Computed values

interstitial H near the interface of GeO2 on Ge(111), 2.9 Å into the Ge from interface 1, bonded to 1 Ge at charge +1, bonded to 1 Ge at charge -1 | HISS (remark: one site in one model; the same calculation in HSE06 missed its lab check) | energy of the 0/-1 charge transition level above the valence-band maximum of germanium: 0.63 eV